Computed values

crystal & space group & method & result \\
\hline
Y$_{6}$IrCu$_{5}$ & Cmmm & DFT (r2SCAN) & colour CIELAB (L*) 70; colour CIELAB (a*) 4; colour CIELAB (b*) 7; colour CIELAB (C*) 8 \\
FrCaBr3 & Pm-3m & r2SCAN+rVV10 & mean electron mass 0.32 electron masses \\
V2Se3S & P-6m2 & r2SCAN+rVV10 & magnetisation 0.002 T; spin polarisation at Fermi level 18 % \\
Ta2CrRu5B2 & P4/mbm & DFT (r2SCAN) & calculated band gap with spin-orbit coupling 0.00 eV \\
GdY3Ag4 & P4/mmm & DFT (r2SCAN) & volume 24.0 Å³ per atom \\
KBa$_{2}$UO$_{5}$ & Immm & r2SCAN+U & field gradient Vzz (K) 2.53 ×10²¹ V/m²; field gradient's asymmetry (K) 0.01; quadrupole coupling size (K) 3.68 MHz; highest NQR line (K) 1.84 MHz; field gradient Vzz (Ba) 10.6 ×10²¹ V/m²; field gradient's asymmetry (Ba) 0.85 \\
Cu$_{2}$MgMn$_{3}$O$_{8}$ & P4$_{3}$32 & r2SCAN+U & bulk modulus 168 GPa \\
LiAc$_{2}$NbO$_{6}$ & P2$_{1}$/c & DFT (r2SCAN) & electrons per atom (filled shells, Ac 6d) 1.1; band centre from the valence band top (filled shells, Ac 6d) -2.25 eV; electrons per atom (filled shells, Ac 5f) 0.4; band centre from the valence band top (filled shells, Ac 5f) -1.66 eV; electrons per atom (filled shells, Nb 4d) 2.5; band centre from the valence band top (filled shells, Nb 4d) -3.18 eV \\
Ca$_{2}$Cu$_{3}$Al & P6$_{3}$/mmc & DFT (r2SCAN) & interband ε2 (0.5 eV) 97; interband ε2 (0.75 eV) 76; interband ε2 (1 eV) 41; interband ε2 (1.25 eV) 23; interband ε2 (1.5 eV) 15; interband ε2 (2 eV) 16 \\
TlBi$_{2}$Br$_{7}$ & P$\bar{1}$ & r2SCAN+rVV10 & mean Bader charge (Tl) 0.74 e; mean Bader charge (Bi) 1.52 e; mean Bader charge (Br) -0.54 e \\
Rh3AuGa2 & P4/mmm & DFT (r2SCAN) & wavelength (dip in reflectance) 620 nm; reflectance (dip in reflectance) 53 % \\
Rb$_{3}$Bi$_{2}$SbTe$_{6}$ & C2/m & r2SCAN+rVV10 & field gradient Vzz (Bi) 1.34 ×10²¹ V/m²; field gradient's asymmetry (Bi) 0.03; quadrupole coupling size (Bi) 13.7 MHz; highest NQR line (Bi) 2.29 MHz; field gradient Vzz (Sb) 0.74 ×10²¹ V/m²; field gradient's asymmetry (Sb) 0.03 \\
CuZnP$_{2}$O$_{7}$ & P$\bar{1}$ & DFT (r2SCAN) & hole mass (at 4° from c) 4.1 m_e; hole mass (at 8° from [110]) 10 m_e; hole mass (at 11° from [1−10]) 26 m_e \\
K4VS4 & P42/nmc & r2SCAN+rVV10 shifted to the HSE06 gap & refractive index at long wavelengths 1.91; electronic permittivity 3.67; refractive index at 589 nm 2.06; birefringence at long wavelengths 0.016; birefringence at 589 nm 0.081; onset of direct absorption at 1 per μm 2.09 eV \\
La$_{3}$ScO & Pm$\bar{3}$m & r2SCAN+rVV10 & electrons per atom (filled shells, La 5d) 2.2; band centre from the Fermi level (filled shells, La 5d) -1.14 eV; electrons per atom (filled shells, La 4f) 0.1; band centre from the Fermi level (filled shells, La 4f) -1.85 eV; electrons per atom (filled shells, Sc 3d) 1.5; band centre from the Fermi level (filled shells, Sc 3d) -0.61 eV \\
MgRuSn & P4/nmm & DFT (r2SCAN) & states at Fermi level with spin-orbit coupling 0.42 per eV per atom \\